Computed values

Ni2CoIn3 in Cmmm (on the lattice of Ni2AuIn3) was studied in HSE06, where its magnetic moment equals 0.34 μB/atom. SrCa<sub>2</sub>LiN in P4/mmm, tetragonal was studied in r²SCAN, where its resistivity at 300 K equals 21.3 μΩ cm. ZrGe<sub>2</sub>O<sub>6</sub> in P-31m, trigonal was studied in PET-OMAD-S (machine-learned potential), where its volume equals 10.5 Å³/atom. Within HSE06, BaIn<sub>2</sub>Ga<sub>2</sub> in I4/mmm, tetragonal is found to have a volume of 26.1 Å³/atom.